Calculated properties

* RbCoSe$_{2}$ in No. 15: PBEsol+DMFT maximum dynamically screened moment of a d shell in the paramagnetic state 0.601 Bohr magnetons, largest instantaneous d-shell moment m$_{inst}$ 1.638 Bohr magnetons, mass enhancement m*/m 1.602
* TiCo$_{2}$Al$_{5}$ in No. 10: HSE12s density of states within about 0.2 eV of the Fermi energy 0.363 states/eV per atom